When the fcc Pb(100)/rhombohedral IrF3(10-11) interface is calculated with r²SCAN+rVV10, the shortest distance across is 2.21 Å and the interface dipole is -3.52 eV.
When the trigonal Sb2Te(0001)/orthorhombic SiS2(100) interface is calculated with r²SCAN+rVV10, the shortest distance across is 3.76 Å and the interface dipole is 0.05 eV.
When the body-centered tetragonal In(101)/α-Ge3N4(10-10) interface is calculated with r²SCAN+rVV10, the shortest distance across is 2.08 Å and the interface dipole is -0.94 eV.
We ran r²SCAN+rVV10 on the rock-salt ThSe(100)/cubic Si(100) interface and found that its shortest distance across is 2.64 Å and its interface dipole is -2.12 eV.
We ran r²SCAN+rVV10 on the fcc Cu(100)/monoclinic Al2O3(100) interface and found that its shortest distance across is 2.48 Å and its interface dipole is 0.76 eV.
We ran r²SCAN+rVV10 on the orthorhombic Ti6Ge5(011)/cubic CsH(111) interface and found that its shortest distance across is 1.89 Å and its interface dipole is 2.32 eV.
When Fd-3m C(110) on F-43m BeS(110) is calculated with r²SCAN+rVV10, the shortest distance across is 1.76 Å.
We ran r²SCAN+rVV10 on the monoclinic TaAs2(20-1)/ferroelectric orthorhombic HfO2(100) interface and found that its shortest distance across is 1.96 Å and its interface dipole is 0.52 eV.